Simulation summary

PtPd2Al [P4/mmm, #123], fixed PtPd2In cell by LDA -> density of states within about 0.2 eV of the Fermi energy 0.828 states/eV per atom, avg. Fermi velocity v_F 3.469 10⁵ m/s